effective-mass theory with HSE06 parameters and dopant level, in ionisation statistics gives InP with 9×10¹⁴ cm⁻³ Cd at +0.53% strain a carrier freeze-out point of 74.3 K.
effective-mass theory with HSE06 parameters and dopant level, in ionisation statistics gives Mg-doped GaP (1.2×10¹⁶ cm⁻³) under +0.45% strain a carrier freeze-out point of 114 K.
effective-mass theory with HSE06 parameters and dopant level, in ionisation statistics gives GaAs with 2×10¹³ cm⁻³ Ge at +0.4% strain a carrier freeze-out point of 38.3 K.
effective-mass theory with HSE06 parameters and dopant level, in ionisation statistics gives SiC with 1×10¹⁶ cm⁻³ P at +0.6% strain a carrier freeze-out point of 110 K.